{"formula": "Si3N4 (amorphous, surface NH2: 4.3 nm⁻², surface NH: 4.3 nm⁻²)", "case": "etch step (*N)3Si(NH2) + HCl(g) → (*N)3SiCl + NH3(g) (HCl replacing NH2), at the Si atom initially coordinated to four N atoms at 1.72, 1.75, 1.77 and 1.77 Å, breaking the 1.72 Å bond, 1.16 nm² supercell", "xc": "r2SCAN+rVV10", "remark": "a proton is already shared or passed in the adsorbed state; one patch of a glass that a learned potential made; one site of one small amorphous model; the surface is metastable, as it has a lower form", "ZPE correction to the reactant adsorption energy [eV]": 0.18}